First-principles data

formula, system, method, remark, result
a free-standing (101) film of 8 cation layers cut from polar orthorhombic (Pca21) Hf0.5Zr0.5O2, "polar axis c, Hf and Zr in alternate planes, with 1 × (O replaced by 2 F) on each face per 37 Å² cell", r2SCAN+rVV10, not checked against measurements; it may have no barrier to the lower form; only metastable, mean bond length of F bound to 1 cation (at the polarization's negative face) 1.92 Å; mean Bader charge of F bound to 1 cation (at the polarization's negative face) -0.70 e; mean bond length of O bound to 3 cations (at the polarization's negative face) 2.10 Å; mean Bader charge of O bound to 3 cations (at the polarization's negative face) -1.30 e
isolated slab with 5 metal-atom layers built from bulk P21/c ZrO2 in the (-111) orientation, "2 O removed per 44 Å² of each surface, with 2 F added in place of each", r2SCAN+rVV10, not checked against measurements, mean bond length of F bound to 1 cation (at the face with the lower vacuum level) 1.93 Å; mean Bader charge of F bound to 1 cation (at the face with the lower vacuum level) -0.71 e; mean bond length of F bound to 2 cations (at the face with the lower vacuum level) 2.17 Å; mean Bader charge of F bound to 2 cations (at the face with the lower vacuum level) -0.76 e; mean bond length of F bound to 3 cations (at the face with the lower vacuum level) 2.23 Å; mean Bader charge of F bound to 3 cations (at the face with the lower vacuum level) -0.79 e
isolated slab with 5 metal-atom layers built from bulk P21/c HfO2 in the (111) orientation, "2 O removed per 49 Å² of each surface, with 2 F added in place of each", r2SCAN+rVV10, not checked against measurements, mean bond length of F bound to 1 cation (at the surface) 1.91 Å; mean Bader charge of F bound to 1 cation (at the surface) -0.69 e; mean bond length of F bound to 2 cations (at the surface) 2.12 Å; mean Bader charge of F bound to 2 cations (at the surface) -0.75 e; mean bond length of O bound to 3 cations (at the surface) 2.11 Å; mean Bader charge of O bound to 3 cations (at the surface) -1.29 e